Calculated properties

With r²SCAN with semicore states, we obtain for an In atom (bonded to 5 O at 2.10 to 2.17 Å) in low-density amorphous InGaZnO4 (5.53 g/cm³) (pristine structure from quench run 2) (remark: such values missed their lab check, which had only other elements; a learned potential made the glass; the sign means little, as η is near 1) a ¹¹⁵In NMR quadrupolar coupling parameter C_Q of 241 MHz.

With HSE06 on r²SCAN geometries, we obtain for an In atom (bonded to 5 O; 2.87 Å from the defect) at an O vacancy (charge +2; the missing O was bonded to 3 In; nearest metals In at 2.5 Å, In at 2.9 Å, In at 3.2 Å, In at 3.6 Å and In at 3.8 Å) in amorphous In2O3 (remark: such values missed their lab check, which had only other elements; a learned potential made the glass; includes a lasting rearrangement of the glass) a ¹¹⁵In NMR quadrupolar coupling parameter C_Q of 305 MHz.

Calculations on an In atom (bonded to 6 O at 2.07 to 2.56 Å) in amorphous In-Zn-O with In:Zn = 2:1 (pristine structure from quench run 2) with r²SCAN with semicore states (remark: such values missed their lab check, which had only other elements; a learned potential made the glass) yield a ¹¹⁵In NMR quadrupolar coupling parameter C_Q of 297 MHz.

Calculations on an In atom (bonded to 6 O; 3.32 Å from the defect) at an O vacancy holding one H (charge +1; as H on metal; the missing O was bonded to 1 In and 2 Ga; nearest metals Ga at 2.1 Å, Ga at 2.5 Å, In at 3.1 Å, Ga at 3.2 Å and Ga at 3.6 Å) in amorphous In-Ga-O with In:Ga = 2:1 with r2SCAN (remark: such values missed their lab check, which had only other elements; a learned potential made the glass) yield a ¹¹⁵In NMR quadrupolar coupling parameter C_Q of -227 MHz and an EFG asymmetry parameter η of 0.38.

With HSE06 on r²SCAN geometries, we obtain for an In atom (bonded to 6 O; to 5 O without the defect; 3.45 Å from the defect) at interstitial H (charge -1; as H on metal; nearest metals Zn at 1.7 Å, Zn at 1.7 Å, In at 3.0 Å, In at 3.2 Å and Ga at 3.3 Å) in a-InGaZnO (In:Ga:Zn = 3:1:2) (remark: such values missed their lab check, which had only other elements; a learned potential made the glass; the structure isn't a minimum in HSE06; usually not the lowest form at this charge; includes a lasting rearrangement of the glass) a ¹¹⁵In NMR quadrupolar coupling parameter C_Q of 90 MHz.

With r2SCAN, we obtain for an In atom (bonded to 6 O at 2.09 to 2.47 Å) in amorphous In-Ga-Zn oxide (In:Ga:Zn = 10:1:1) (defect-free, quenched sample 2) (remark: such values missed their lab check, which had only other elements; a learned potential made the glass) a ¹¹⁵In NMR quadrupolar coupling parameter C_Q of -182 MHz and an EFG asymmetry parameter η of 0.75.

Calculations on an In atom (bonded to 5 O at 2.09 to 2.18 Å) in a-InGaZnO (In:Ga:Zn = 4:2:3) (pristine structure from quench run 1) with HSE06 on r²SCAN geometries (remark: such values missed their lab check, which had only other elements; a learned potential made the glass) yield a ¹¹⁵In NMR quadrupolar coupling parameter C_Q of 213 MHz.

Calculations on an In atom (bonded to 5 O; 3.32 Å from the defect) at interstitial H (charge -1; as H on metal; nearest metals Ga at 1.6 Å, In at 2.5 Å, Zn at 3.3 Å, Zn at 3.3 Å and In at 3.3 Å) in a-InGaZnO (In:Ga:Zn = 2:2:1) with HSE06 on r²SCAN geometries (remark: such values missed their lab check, which had only other elements; a learned potential made the glass; usually not the lowest form at this charge) yield a ¹¹⁵In NMR quadrupolar coupling parameter C_Q of 104 MHz.

With r2SCAN, we obtain for an In atom (bonded to 5 O; 3.78 Å from the defect) at an O vacancy (charge +2; the missing O was bonded to 3 In and 1 Zn; nearest metals In at 2.3 Å, In at 2.3 Å, Zn at 2.6 Å, In at 2.6 Å and In at 3.7 Å) in a-InGaZnO (In:Ga:Zn = 5:1:3) (remark: such values missed their lab check, which had only other elements; a learned potential made the glass; the sign means little, as η is near 1) a ¹¹⁵In NMR quadrupolar coupling parameter C_Q of 124 MHz and an EFG asymmetry parameter η of 0.93.

With LAK on r²SCAN geometries, we obtain for an In atom (bonded to 5 O at 2.01 to 2.35 Å) in amorphous In-Zn-O with In:Zn = 1:1 (pristine structure from quench run 2) (remark: such values missed their lab check, which had only other elements; a learned potential made the glass; the sign means little, as η is near 1) a ¹¹⁵In NMR quadrupolar coupling parameter C_Q of 231 MHz.

Calculations on an In atom (bonded to 6 O; 3.88 Å from the defect) at interstitial H (charge -1; as a hydroxyl; nearest metals Zn at 2.5 Å, Zn at 2.6 Å, Ga at 2.7 Å, In at 2.8 Å and Ga at 3.0 Å) in a-InGaZnO (In:Ga:Zn = 2:1:1) with LAK on r²SCAN geometries (remark: such values missed their lab check, which had only other elements; a learned potential made the glass; the structure isn't a minimum in HSE06; metals trap two of the electrons, and in HSE06 such forms are almost never as stable as charge +1; includes a lasting rearrangement of the glass) yield a ¹¹⁵In NMR quadrupolar coupling parameter C_Q of -317 MHz.

With LAK on r²SCAN geometries, we obtain for an In atom (bonded to 5 O; to 6 O without the defect; 2.36 Å from the defect) at an O vacancy (charge +2; the missing O was bonded to 3 In and 1 Zn; nearest metals In at 2.4 Å, In at 2.4 Å, In at 2.5 Å, Zn at 2.5 Å and Zn at 3.2 Å) in a-InGaZnO (In:Ga:Zn = 4:1:1) (remark: such values missed their lab check, which had only other elements; a learned potential made the glass) a ¹¹⁵In NMR quadrupolar coupling parameter C_Q of 279 MHz.